{"formula": "TlScF6", "sg": "R-3", "xc": "DFT (PBEsol)", "computed band-gap energy [eV]": 4.14}
{"formula": "Cs2PbF6", "sg": "Fm-3m", "case": "in the unit cell of Cs2SnF6", "xc": "DFT (r2SCAN)", "computed band-gap energy [eV]": 4.62}
{"formula": "Cu9In2Ge", "sg": "P4/mmm", "case": "+1% biaxial strain parallel to (110)", "xc": "HISS+SOC", "computed band-gap energy [eV]": 0.00}
{"formula": "TaSe2", "sg": "R-3m", "case": "+1.6% biaxial strain parallel to (0001)", "xc": "HSE06+D3(BJ)", "computed band-gap energy [eV]": 0.00, "experimental value": "unstrained TaSe2 (phase not stated): band gap = 0 eV (a metal, no gap)"}
{"formula": "ordered BaPdSe0.5S1.5", "sg": "Ima2", "xc": "hybrid DFT (HSE06)", "computed band-gap energy [eV]": 1.51}
{"formula": "Sn4Ge2STe5", "sg": "P3m1", "xc": "TASK", "computed band-gap energy [eV]": 0.57}
{"formula": "Zr2InGe", "sg": "P4/mmm", "case": "in the unit cell of Ti2InGe", "xc": "DFT (PBEsol)", "computed band-gap energy [eV]": 0.00}
{"formula": "Sc2AlN3", "sg": "Cmc21", "xc": "DFT (PBEsol)", "computed band-gap energy [eV]": 0.71}